Computed values

WS2, doped with 10^20.5 cm⁻³ Ta, grown at 1100 °C with anion share 0.8 / VASP (PBEsol) / base-10 logarithm of the hole concentration per cm³ 20.50 / log10 of the solubility limit in cm⁻³ 20.97 / supersaturation Δμ -0.373 eV
trigonal Ag2Pt in P-3m1, (0001) facet / RPBE / S adsorption energy (RPBE) -0.04 eV
trigonal Cu2RbSb2Y in P-3m1, (0001) facet, terminated at a different atomic plane / r2SCAN / specific surface energy 0.62 J/m2
cubic GaIrLi2 in F-43m, (110) facet / PBE / work function Φ 3.76 eV
rhombohedral AsB2P in R3m / HSE06 / computed bandgap energy 1.75 eV
Ca on 3-plane MgS on Ge(110) / our DFT code (LDA) / n-type barrier height φBn 0.385 eV / ideal work of adhesion 1.42 J/m2
tetragonal Bi2BrO4Y in P4/mmm / HSE06 / computed bandgap energy 2.29 eV
Li11Ta3O12F2 in C2/m / HSE06 / computed direct band gap 4.43 eV